DFT results

amorphous InGaZnO4 (cooled at 270 K/ps), In atom (bonded to 6 O at 2.08 to 2.49 Å), defect-free, quenched sample 4 by HSE06 on r2SCAN geometries (remark: such values missed their lab check, which had only other elements; a learned potential made the glass) => C_Q(¹¹⁵In) -211 MHz
α-cristobalite SiO2(101) with 4.9 single Si-OH groups per nm², etch step (*O)3SiF + F2(g) → (*O)2SiF2 + *OF (F2 breaking the Si-O back bond), 1.63 nm² surface cell by r2SCAN+rVV10 (remark: not checked against measurements) => ΔE_ads before reaction (negative if bound) -0.23 eV, reaction energy from the separated reactants to the product -1.38 eV